crystal, space group, functional, result
InGa2P3, P3m1, MACE-MPA-0 (machine-learned potential), energy of formation -0.33 eV/atom
Zr2SSeTe2, P3m1, PBE+D3(BJ), density 5.853 g/cm³; mean distance to the nearest neighbour 2.708 Å; lattice constant a 3.786 Å; lattice constant c 12.54 Å; mean distance from Zr to its 3 nearest neighbours 2.607 Å
Y3Ge2F, P-4m2, DFT-PBEsol, energy of formation -1.29 eV/atom
Mo2S3Se, P3m1, PBE+D3(BJ), volume 17.8 Å³/atom